Calculated properties

## intermediate in the aqueous cleavage of the Si-H bond of Si(GeH3)3-H (a cluster model of SiGe) by OH⁻ with N(CH3)4⁺, 3 further explicit waters, etchant at 1 mol/L, its parts already together, associative path; at this point: adduct
ωB97M-V/SMD//B3LYP-D4 results
Wiberg bond order (WBO) of the silicon–hydrogen bond to the leaving group: 0.91
IAO charge on the central Si atom: 0.58 e
charge of the departing H atom in the intrinsic atomic orbital basis: -0.14 e
Wiberg bond index of the newly formed Si–O bond: 0.51

## α-cristobalite SiO2(101) with 4.9 single silanols per nm², Cl atom (in Cl2H2O2W; bonded to W; accepting an H bond from O) of the adsorbed product of the step O-WCl3(OH)* + H2O → O-WCl2(OH)2* + HCl (earlier: WCl5 binds at O-H and loses Cl as HCl, then H2O replaces the grafted group's Cl with OH, releasing HCl), coverage 0.61 per nm²
PBEsol ΔSCF on r2SCAN+rVV10 geometries results
remark: not checked against measurements; the product may have lower forms
Cl 2p3/2 core-level shift (CLS) from the line of Cl bound to H in gas-phase HCl: -3.14 eV

## polar orthorhombic (Pca21) HfO2 with Sr on 6.25% of the cation sites and compensating vacancies on 3.12% of the O sites, (111) film at +2% biaxial strain, one quasi-random Hf30Sr2O62 cell, uniform polarization reversal with the polar and spacer layers swapping roles
r2SCAN+rVV10 results
remark: this method missed its lab check; the polar phase is strongly distorted; real films switch at far lower fields
E_c,int from the path's maximum slope, forward direction: 7.3 MV/cm
E_c,int from the path's maximum slope, backward direction: 6.4 MV/cm

## Si2CN4 [Aea2], Sc on C's site
r2SCAN with HSE06 band edges results
remark: this method missed its lab check on levels
E_ZPL (hole capture, initial charge -1): 2.91 eV
reorganisation energy λ for hole capture by a centre of charge -1: 1.35 eV
full width at half maximum of the emission band at room temperature for hole capture at charge -1: 0.69 eV

## Si-O bond-breaking step in wet etching of Ti silicate by aqueous HF (cluster model SiF₃-OTi(OH)₃), 3 extra explicit H2O, [etchant] = 1 M, associative pathway
LC-ωPBE-D3(BJ)/SMD//B3LYP-D4 results
remark: this method missed its lab check; in ωB97M-V/SMD it lies below a neighboring minimum, so is no barrier from that side; includes the metal's uptake of water; the metal may hold too few waters; forms with a further bridge, which can be much lower, were left out
G_rel of the 4th TS (H transfer, 25 °C, zero at separated reactants): -13.4 kJ mol⁻¹

## gaseous nPrNH2, name: propylamine
binary-encounter-Bethe (BEB) theory on G0W0 levels//ωB97X-D3(BJ) results
remark: not checked against measurements
ionization rate constant K_iz for Maxwellian electrons at T_e = 2 eV: 2.2e-16 m³/s
ionization rate constant K_iz for Maxwellian electrons at T_e = 3 eV: 1.9e-15 m³/s
ionization rate constant K_iz for Maxwellian electrons at T_e = 5 eV: 1.4e-14 m³/s
ionization rate constant K_iz for Maxwellian electrons at T_e = 10 eV: 7.6e-14 m³/s

## an O vacancy with added N near the interface of amorphous HfO2 on amorphous InGaZn4O7, 1.0 Å into the amorphous HfO2 from interface 1
HISS results
remark: one site in one model; a metastable level in HSE06; a nearby site is lower; a lower state of another sort isn't counted; includes a wider rearrangement of the stack; the same calculation in HSE06 missed its lab check
E(+4/+3) − E_V, with E_V of amorphous InGaZn₄O₇: 1.91 eV

## MgZn3Se4 [P-43m], As on Mg's site, an ordered alloy
DD-RSH-CAM results
most positive thermodynamically stable charge state: 3 e
lowest stable charge state: -1 e

## rutile SnO2 [P42/mnm], La on Sn's site, charge -1, no free-carrier scattering, 1e20 defects/cm³, averaged over directions
PBEsol (partly with r2SCAN force constants) + T-matrix and Boltzmann transport results
remark: the same calculation in r2SCAN missed its lab check on dopants that give free carriers; the defect's scattering is probably a little low
lattice thermal conductivity κ_L at 200 K: 36.1 W m⁻¹ K⁻¹
lattice thermal conductivity κ_L at 400 K: 19.9 W m⁻¹ K⁻¹
lattice thermal conductivity κ_L at 600 K: 13.7 W m⁻¹ K⁻¹

## reaction RhF6* + H* → RhF5* + HF* on Si-terminated MnP-type RhSi(011) (axes b < a < c) precovered with 12.6 H per nm², slab cell with a surface area of 1.58 nm²
r2SCAN+rVV10//rev-vdW-DF2 results
remark: the same calculation in rev-vdW-DF2 missed its lab check on clean surfaces' barriers; the layer rearranges into a higher form than its reference, and a lower one may exist; only an estimate, as no saddle converged; the clean surface's value is doubtful
ΔΔE_TS (covered − clean, each vs. gas phase): 1.85 eV

## bixbyite In2O3 [Ia-3], Mg on In's site next to N on O's site, charge +2, spin 1, on the In site with 6 O at a mean 2.19 Å, about C1 symmetry, nucleus: In with 5 O at 2.09 to 2.19 Å and 1 N at 2.55 Å, 2.55 Å from the atom with the most spin
DD-PBE0 on HSE06 geometries results
indium-115 quadrupole coupling constant eQV_zz/h: 282 MHz
net spin within the atom's Voronoi cell: 0.017 electrons

## C [Fd-3m], N on C's site next to N on C's site, charge +1, spin 1/2, about D3d symmetry, nucleus: C with 4 C at 1.53 to 1.54 Å, 3.74 Å from the atom with the most spin, mean of 6 alike
DD-PBE0 on HSE06 geometries results
carbon-13 contact hyperfine coupling: 4.17 MHz
dipolar part of the ¹³C hyperfine interaction, (A∥ − A_iso)/2: 0.69 MHz
net spin within the atom's Voronoi cell: 0.004 electrons

## otherwise Cl-covered Si(001)-2×1, reaction B(CH3)3(g) → B(CH3)2* + CH3* (dissociative adsorption) at the two atoms of one dimer (bare Si and bare Si), 2.36 nm² cell
transition-state theory on rev-vdW-DF2//r2SCAN+rVV10 results
remark: r2SCAN+rVV10 missed its lab check on barriers
log_10 k(800 °C) for barrier crossing by the adsorbed reactant (k in s⁻¹): 10.3
log_10 k(1000 °C) for barrier crossing by the adsorbed reactant (k in s⁻¹): 10.3

## cubic Ir (iridium) [Fm3̄m], cleavage along a (111) plane doped with Cd at Ir sites, Γ_Cd = 3.91 nm⁻² (1 per 4 primitive 2D cells), cell charge q = 0, cleaved between atomic planes spaced by 2.22 Å
RPBE on rescaled r2SCAN geometries results
remark: not checked against measurements
ideal work of separation to form two relaxed surfaces: 3.21 J/m2

## Rh(hfac)(CO)2 adsorbed on Rh(211) precovered with 4.5 Si per nm², 1.78 nm² cell, hfac: hexafluoroacetylacetonate
optB88-vdW//rev-vdW-DF2 results
remark: the same calculation in rev-vdW-DF2 missed its lab check on clean surfaces; it binds differently on the clean surface
change in adsorption energy relative to the clean surface (positive = weaker binding): 0.60 eV

## clean Ru(0001), gain peak (mostly the C-H stretch of CH3 bonded to N; the 2nd highest in wavenumber of 4 such) in the infrared difference spectrum (after less before, reacting groups only, field normal to the surface, 20 cm-1 line width) of the step Ta(NMe2)5 → Ta(NMe2)4* + NMe2*, 1.0 nm² per periodic cell
r2SCAN+rVV10 results
remark: not checked against measurements; the product may have lower forms
IR intensity gained per cell (single-line equivalent at equal height): 19 km/mol